Simulation summary

amorphous InGaZnO$_4$ with a low mass density of 5.24 g cm⁻³, Ga atom (bonded to 4 O; 3.49 Å from the defect) at an O vacancy holding one H (charge -1; as H on metal; the missing O was bonded to 2 Ga and 1 Zn; nearest metals Ga at 1.8 Å, Ga at 1.9 Å, Zn at 2.4 Å, Zn at 3.1 Å and Zn at 3.3 Å)
functional: HSE06 on r2SCAN geometries
remark: such values missed their lab check; a learned potential made the glass; metals trap two of the electrons, and in HSE06 such forms are almost never as stable as charge +1
C_Q(⁷¹Ga): 22.9 MHz